quartz (silicon dioxide) (P3_221, No. 154), Al(Si)-F(O) pair, charge -1, spin 1/2, about C1 symmetry, nucleus: O with 2 Si at 1.60 to 1.63 Å, 1.63 Å from the atom with the most spin by r²SCAN on HSE06 geometries (remark: this charge is never the stable one; in a test radical the isotropic part was over 25% off the all-electron value) → isotropic hyperfine parameter a for ¹⁷O -43.3 MHz, ¹⁷O anisotropic hfi parameter (A∥ − a)/2 -4.99 MHz
monoclinic hafnium dioxide, V(Hf)-V(O) pair, charge -1, spin 1/2, on the O site with 3 Hf at a mean 2.08 Å, about C1 symmetry, nucleus: O with 2 Hf at 1.93 to 1.98 Å, 2.79 Å from the atom with the most spin by HSE06 hybrid DFT (remark: this charge is never the stable one) → isotropic hyperfine parameter a for ¹⁷O -9.78 MHz, ¹⁷O anisotropic hfi parameter (A∥ − a)/2 -5.58 MHz, nuclear quadrupole coupling constant of ¹⁷O 1.27 MHz, η 0.33, Voronoi spin population of the atom 0.031 electrons, net s-electron spin within the atom's projector augmented-wave sphere 0.001 electrons
disilicon dinitride oxide (Cmc2_1, No. 36), N(O)-V(O) pair, charge 0, spin 1/2, about Cs symmetry, nucleus: O with 2 Si at 1.63 Å, 5.17 Å from the atom with the most spin, mean of 2 alike by r²SCAN on HSE06 geometries (remark: in a test radical the isotropic part was over 25% off the all-electron value) → isotropic hyperfine parameter a for ¹⁷O -3.16 MHz, ¹⁷O anisotropic hfi parameter (A∥ − a)/2 -0.53 MHz
zinc(II) oxide, O(i), charge +1, spin 1/2, about C1 symmetry, nucleus: O with 4 Zn at 1.93 to 1.99 Å, 2.7 Å from the atom with the most spin by r²SCAN on HSE06 geometries (remark: in a test radical the isotropic part was over 25% off the all-electron value) → isotropic hyperfine parameter a for ¹⁷O -4.69 MHz, ¹⁷O anisotropic hfi parameter (A∥ − a)/2 -3.89 MHz
alpha-Al2O3 (R-3c), interstitial Fe, charge +1, spin 3/2, about Ci symmetry, nucleus: O with 4 Al at 1.88 to 2.04 Å and 1 Fe at 2.06 Å, 2.06 Å from the atom with the most spin, mean of 4 alike by r²SCAN on HSE06 geometries (remark: in a test radical the isotropic part was over 25% off the all-electron value) → isotropic hyperfine parameter a for ¹⁷O -14.4 MHz, ¹⁷O anisotropic hfi parameter (A∥ − a)/2 -2.54 MHz
rutile titania, W(Ti), charge +1, spin 1/2, about D2h symmetry, nucleus: O with 1 W at 1.92 Å and 2 Ti at 2.05 Å, 1.92 Å from the atom with the most spin, mean of 2 alike by DD-PBE0 on HSE06 geometries → isotropic hyperfine parameter a for ¹⁷O 1.57 MHz, ¹⁷O anisotropic hfi parameter (A∥ − a)/2 1.11 MHz, nuclear quadrupole coupling constant of ¹⁷O 1.28 MHz, Voronoi spin population of the atom -0.005 electrons
IGZO (P2/m, No. 10), Sn(Ga)-O(i) pair, Ga and Zn ordered in rows, charge 0, spin 1/2, about C1 symmetry, nucleus: O with 2 Zn at 1.98 Å, 1 O at 2.14 Å, 1 Ga at 2.21 Å and 1 Sn at 2.21 Å, part of the defect, 2.14 Å from the atom with the most spin by DD-PBE0 on HSE06 geometries (remark: this charge is never the stable one) → isotropic hyperfine parameter a for ¹⁷O -65.6 MHz, ¹⁷O anisotropic hfi parameter (A∥ − a)/2 -63.4 MHz, nuclear quadrupole coupling constant of ¹⁷O -5.78 MHz, Voronoi spin population of the atom 0.388 electrons
zircon-type hafnium orthosilicate, P(Si), charge 0, spin 1/2, about C2 symmetry, nucleus: O with 1 P at 1.68 Å and 2 Hf at 2.12 to 2.17 Å, 1.68 Å from the atom with the most spin, mean of 2 alike by HSE06 hybrid DFT (remark: this charge is never the stable one) → isotropic hyperfine parameter a for ¹⁷O -149 MHz, ¹⁷O anisotropic hfi parameter (A∥ − a)/2 -27.5 MHz, nuclear quadrupole coupling constant of ¹⁷O -4.19 MHz, η 0.59, Voronoi spin population of the atom 0.172 electrons, net s-electron spin within the atom's projector augmented-wave sphere 0.017 electrons